First-principles data

Sr2CaLaIr in P4/mmm was studied in PBEsol, where its DOS near E_F (about ±0.4 eV) equals 0.770 states/eV per atom.